Simulation summary

Calculations on Ge5Si5C2 (Cm) with DFT (r2SCAN) yield a lattice constant a of 19.10 Å, a lattice constant b of 3.638 Å, a lattice constant c of 6.431 Å, a density of 4.150 g/cm³, a mean distance to the nearest neighbour of 2.144 Å and a β of the conventional cell of 109.2 °.

With PBE0, we obtain for Ag1 Au1 O2 Pb1 (C2/c, #15) a theoretical smallest direct gap of 2.604 eV.

Calculations on N2 Na1 V1 (Fd-3m, #227) with hybrid DFT (HSE06) yield a volume of 16.8 Å³ per atom.

Experiment gives TaS2 (phase not stated) a formation enthalpy of -84.6 kcal/mol, or -1.22 eV/atom (298 K). With r²SCAN+D3(BJ), we obtain for TaS2 (Fmm2) (started as Cmm2) a formation energy of -1.27 eV per atom.

Calculations on Ag6 Au2 Mn1 (P-1, #2) (-2% uniaxial strain along [100]) with DFT-PBEsol yield a volume of 16.4 Å³ per atom.

With DFT (r2SCAN), we obtain for Al2 B2 Cr1 Nb3 (P3m1, #156) a lowest optical phonon at the zone centre (negative if imaginary) of 90.39 cm⁻¹.

Calculations on Co1 Fe5 Mn2 (P4mm, #99) with MACE-MPA-0 (machine-learned potential) yield a volume of 11.6 Å³ per atom.

Calculations on ordered ErTe₀.₅S₀.₅ (R-3m, #166) with PET-OMat-S (machine-learned potential) yield a volume of 24.3 Å³ per atom.

With DFT (r2SCAN), we obtain for Cd3 Cu2 O5 (Immm, #71) a volume of 11.9 Å³ per atom.

Calculations on Cu2 Hf1 S1 Se2 (C2/m, #12) with BEEF-vdW yield a formation energy of -0.79 eV per atom.

Calculations on ZnBiP (P3m1) with MACE-MPA-0 (machine-learned potential) yield a formation energy of 0.12 eV per atom.

Calculations on Fe2PtCoNi4 (P4/mmm) with hybrid DFT (HSE06) yield a theoretical band gap of 0.00 eV.